Calculated properties

PtNiSb₄ in P2/m, #10
functional: HSE06 hybrid DFT
electronic DOS in a window of about ±0.2 eV centered on the Fermi energy: 0.273 states/eV per atom